[MS1] Mg2S3Te2Zn3 (11-20) surface (#160), 6.1 Å thick film: electron affinity χ = 3.03 eV
[DFT (LDA)] Hf3S2SeTe3, neutral Se-on-Te antisite in a sheet, 36-atom cell: electron affinity χ = 4.97 eV
[DFT (LDA)] Se2Te, sulfur incorporated on the selenium sublattice in a sheet, substitution level 1/24: electron affinity χ = 3.79 eV
[optPBE-vdW] Cd3Mg2Se2Te3 (1 0 0) surface (#119), 8.9 Å thick film: electron affinity χ = 4.22 eV
[DFT-r2SCAN] MgCdSeTe (Cc), (010) surface, 8.8 Å film: electron affinity χ = 3.57 eV
[DFT-PBEsol] HgMg2S4Zn (1 0 0) surface (#121), 8.5 Å thick film: electron affinity χ = 4.27 eV
[HISS] BrCs2I3Sn (1 0 0) surface (#71), 11.5 Å thick film: electron affinity χ = 3.14 eV
[DFT-PBEsol] Cd4S4SeZn (11-20) surface (#160), 8.2 Å thick film: electron affinity χ = 4.26 eV
[AM05] BiBrSr4Te2 (1 0 0) surface (#139), 13.2 Å thick film: electron affinity χ = 1.91 eV
[r2SCAN+rVV10] Mo2S4Te2W (#8), free-standing 2D crystal, thickness 1 layer: electron affinity χ = 3.78 eV
[DFT-r2SCAN] matlockite-type yttrium oxychloride (1 0 0) surface, 9.7 Å thick film: electron affinity χ = 1.28 eV
[DFT-PBEsol] ordered PbS0.8Se0.2 (1 0 0) surface (#87), 9.4 Å thick film: electron affinity χ = 3.59 eV